[r2SCAN] S at the Σ3 (112)[1-10] symmetric tilt grain boundary in bcc Mo, substituting on the most compressed Mo site, one solute atom per 0.73 nm² (remark: this method missed its lab check): ΔE_seg (bulk Mo substitutional reference, negative = exothermic segregation) = -0.13 eV